1. Sc2Se3 [C2/m]: DFT (LDA) (remark: doubtful: the gap is so narrow that the bands may be inverted) electron effective mass 0.32 m_e
2. zinc tin diphosphide [P-4m2, #115]: CAM-B3LYP calculated band gap 3.83 eV [observed: ZnSnP2 (I-42d): band gap = 1.66 eV (298 K, direct)]
3. In2Rh [P4/mmm, #123]: r²SCAN+rVV10 density of states within about 0.2 eV of the Fermi level 0.456 states/eV per atom, mean Fermi velocity 7.586 10⁵ m/s
4. TiHfSe2Te2 [P-3m1, #164], +1.5% uniaxial strain parallel to [11-20]: r²SCAN+D3(BJ) lattice constant a 3.756 Å, lattice constant c 12.70 Å, density 6.785 g/cm³, mean distance to the nearest neighbour 2.716 Å, shortest distance from Hf to its first shell of neighbours 2.841 Å, longest distance from Hf to its first shell of neighbours 2.850 Å
5. Al3InSb4 [P3m1, #156], biaxial ε_∥ = +3%, (11-20) plane: DFT-PBEsol lowest optical phonon at the zone centre (negative if imaginary) 32.64 cm⁻¹
6. rhombohedral barium metatitanate, +1.5% uniaxial strain parallel to [11-20]: LDA (VWN) calculated band gap 2.14 eV [observed: unstrained BaTiO3 (tetragonal perovskite): band gap = 3.2 eV (approximate value)]
7. ZnLi4N2 [R-3m, #166]: PBEsol+U volume 10.0 Å³/atom
8. Au2Mg2Sr2Si3Ge [C2, #5]: PET-OMat-S (machine-learned potential) transverse speed of sound in a polycrystal 2.633 km/s, elastic Debye temperature 314.2 K
9. AlTa2C MAX phase [P6_3/mmc, #194], biaxial ε_∥ = -2.4%, (10-10) plane: SCAN+rVV10 density of states within about 0.2 eV of the Fermi level 0.293 states/eV per atom, energy relative to the unstrained cell 21.17 meV/atom, mean in-plane stress, positive in tension -10.28 GPa
10. α-AuTi, +1.6% uniaxial strain parallel to [001]: DFT (r2SCAN) lowest optical phonon at the zone centre (negative if imaginary) 98.01 cm⁻¹
11. InAlHg4Sr2Si2 [C2, #5]: r²SCAN+SOC formation energy -0.34 eV/atom
12. Mn2VNb [Fm-3m, #225], at the lattice parameters of NbVMo2: DFT (r2SCAN) (remark: doubtful) density of states within about 0.2 eV of the Fermi level 0.748 states/eV per atom, mean Fermi velocity 4.384 10⁵ m/s, spin polarisation near the Fermi level -18.85 %, largest spin moment on one atom 2.998 μB
13. TaZrC2 [R3m]: optB88-vdW density of states within about 0.2 eV of the Fermi level 0.474 states/eV per atom, mean Fermi velocity 3.595 10⁵ m/s
14. Mo2IrNi [I4/mmm]: PET-OMat-S (machine-learned potential) lowest optical phonon at the zone centre (negative if imaginary) 138.5 cm⁻¹
15. Al5ZrTaTi [P4/mmm, #123]: hybrid DFT (HSE06) density of states within about 0.2 eV of the Fermi level 0.350 states/eV per atom, shear modulus (Hill average) 83.73 GPa, Young's modulus (Hill average) 204.6 GPa, elastic constant C11 196.0 GPa, elastic constant C12 115.1 GPa, elastic constant C13 61.64 GPa
16. Au2AgNaSe2 [C2/m, #12]: optB88-vdW formation energy -0.29 eV/atom
17. K4H2ClBr [P2/m], at 8 GPa: hybrid DFT (HSE06) calculated band gap 5.48 eV
18. AlBNP [P3m1, #156], under an applied pressure of 5 GPa: DFT-PBEsol calculated band gap 1.01 eV
19. PdNiCo4Sc6 [I4/mmm, #139]: PET-OMat-S (machine-learned potential) shear modulus (Hill average) 44.14 GPa, Young's modulus (Hill average) 116.6 GPa, highest zone-centre vibration of the computed cell 279.9 cm⁻¹, energy of mixing from Sc3Co2Pd and Sc3Co2Ni in the P4/mmm structure 6.380 meV/atom, Poisson's ratio (Hill average) 0.321, longitudinal speed of sound in a polycrystal 5.354 km/s
20. Si2CGe [Pmm2, #25], -1.5% uniaxial strain parallel to [010]: hybrid DFT (HSE06) (remark: doubtful) energy relative to the unstrained cell 2.436 meV/atom
21. dihafnium sulfide [P6_3/mmc, #194], biaxial ε_∥ = +1.2%, (10-10) plane: hybrid DFT (HSE06) calculated band gap 0.00 eV
22. K2CsCl3 [P-3m1, #164], at the lattice parameters of CsK2Br3: hybrid DFT (HSE06) mean distance to the nearest neighbour 3.415 Å, mean distance from the Cl site to its 6 nearest neighbours 3.450 Å
23. ZrHfEu2P4 [P2/m, #10]: MACE-MPA-0 (machine-learned potential) (remark: not the ground state) bulk modulus 87 GPa
24. KNaZn2P2 [P-3m1]: DFT (LDA) (remark: doubtful) electron effective mass 0.14 m_e